Calculated properties

When a C atom (in C8H25N4Sn; bonded to 3 H and N; one of 8 alike) of reacted Sn(NMe2)4 (turned into C8H25N4Sn (with H from the slab, on Hf and O)) on hydroxylated monoclinic HfO2(-111), with 2.3 terminal OH and 2.3 bridging OH per nm² (coverage 0.76 per nm²) is calculated with PBEsol ΔSCF on r²SCAN+rVV10 geometries (remark: its lab check passed, but had no case like this; other products may be lower), the core-level C 1s binding energy (from the vacuum level of the adsorbate-free surface, calibrated to one measured line) is 290.49 eV. We ran r²SCAN ΔSCF on r²SCAN+rVV10 geometries on a C atom (in C3H5O2; bonded to 3 H and C) of reacted EtCOOH (split into C3H5O2 (on Ti) and H (on Ti)) on pristine TiN(100) (adsorbed at an areal density of 0.86/nm²) (remark: its lab check passed, but had no case like this; other products may be lower; the hole is probably overscreened in this small cell; a charge-transfer final state, so the main line may lie higher) and found that its core-level C 1s binding energy (from the Fermi level, calibrated to one measured line) is 286.26 eV. When a C atom (in C4H8O; bonded to 3 H and C) of reacted butanal (inserted into a surface Si-Si bond) on Si(100)-(2×1) with two Cl atoms per dimer, one at each end (adsorbed at an areal density of 0.85/nm²) is calculated with PBEsol ΔSCF on r²SCAN+rVV10 geometries (remark: other products may be lower), the core-level C 1s binding energy (from the vacuum level of the adsorbate-free surface, calibrated to one measured line) is 289.92 eV. When a C atom (in C2H3O; bonded to O and C, and to O of the surface) of reacted acetic acid (split into C2H3O (on Ir and O) and OH (on Ir)) on Ir(111) with a quarter monolayer of O adsorbed at fcc hollows in a (2×2) pattern (adsorbed at an areal density of 0.98/nm²) is calculated with PBEsol ΔSCF on r²SCAN+rVV10 geometries (remark: other products may be lower), the core-level C 1s binding energy (from the Fermi level, calibrated to one measured line) is 287.00 eV.